Computed values

crystal	symmetry	system	method	remark	substitutional energy [eV]
zinc-blende CdS	F-43m	Cl substituting for S, 1 in 16	PBEsol	-	0.42
Ga2NAs	#160	point defect C_{N}, 1/7 substitution	PBE	doubtful: it includes the strain energy of another functional's geometry	1.23
InAl5N6	#157	point defect Zn_{Al} (site 1 of 2), 1/15 substitution	PBE+D3(BJ)	doubtful: it includes the strain energy of another functional's geometry	4.38
Sb2O5	C2/c	As substituting for Sb, 1 in 8	PBE	-	1.24
Ni3Si	Pm-3m	Mn substituting for Ni, 1 in 24	MACE-MPA-0 (machine-learned potential)	-	0.30
antiferrodistortive strontium titanate	-	point defect Ta_{Ti}, 1/8 substitution	AM05	doubtful: it includes the strain energy of another functional's geometry	0.66
AgCd2CCl	Pm	Hg substituting for Ag, 1 in 6	SevenNet-0 (machine-learned potential)	doubtful	-0.10
Ga3NPAs	#156	point defect Te_{P}, 1/4 substitution	LDA	-	1.12
δ′-Ti2N	I41/amd	B substituting for N, 1 in 10	PBEsol	-	3.76
rock-salt TiN	Fm-3m	Hf substituting for Ti, 1 in 16	SevenNet-0 (machine-learned potential)	-	0.03
MgCdZn2O4	#25	point defect In_{Cd}, -3% biaxial strain in the (100) plane ({100} in the parent tetragonal cell), 1/4 doping	r2SCAN+rVV10	doubtful: it includes the strain energy of another functional's geometry	-0.48
Ti	Cmmm	Hf substituting for Ti (14-fold site), under +3% of biaxial strain in the (10-10) plane, 1 in 36	PBE	-	-0.07
ordered W0.75Mo0.25Si2	#47	point defect Ge_{Si} (next to 5 Si and 5 W), 1/16 substitution	PBE	-	0.77
3C-SiC	F-43m	B substituting for Si, 1 in 27	PBE	-	2.40
4H-germanium	-	point defect In_{Ge} (site 1 of 2), 1/32 substitution	r²SCAN	doubtful	0.65
Al (aluminum)	#139	point defect Si_{Al}, 1/36 substitution	r²SCAN	-	0.57
ordered Sn0.5Si0.5C	#156	point defect P_{Si} (site 1 of 2), 1/8 substitution	PET-OMat-S (machine-learned potential)	-	1.39
α-silicon nitride	#159	point defect Bi_{Si} (site 2 of 2), 1/12 substitution	PBE	doubtful: it includes the strain energy of another functional's geometry	7.53
In2AlAsSb2	Imm2	Zn substituting for Al, under -4.5% of biaxial strain in the (001) plane ({001} on the underlying tetragonal axes), 1 in 5	PET-OMAD-S (machine-learned potential)	-	0.41
Sn3Se2Te	#164	point defect Bi_{Te}, 1/4 substitution	PET-OMAD-S (machine-learned potential)	-	0.99
HfZr3CN3	P3m1	P substituting for C, 1 in 4	PBEsol	-	0.92
ScTaO4 (scandium tantalate)	#30	point defect Hf_{Sc}, 1/4 substitution	r2SCAN+D3(BJ)-ATM	-	1.42
SnC (tin carbide)	#156	point defect N_{C} (site 1 of 3), 1/12 substitution	MACE-MPA-0 (machine-learned potential)	-	-0.86
In2AlGaP2As2	#42	point defect Sn_{Al}, 1/4 substitution	PBEsol	doubtful	1.51